First-principles data

| Compound | Symmetry | Method | Relative total energy (I-4m2 phase taken as zero) [meV atom⁻¹] |
|---|---|---|---|
| alpha-cristobalite silicon dioxide | P4_12_12 | MACE-MPA-0 (machine-learned potential) | -27.75 |
| wurtzite SiGe | P63mc | r2SCAN | 20.31 |
| hexagonal SnGe | P6_3mc | r2SCAN | -231.7 |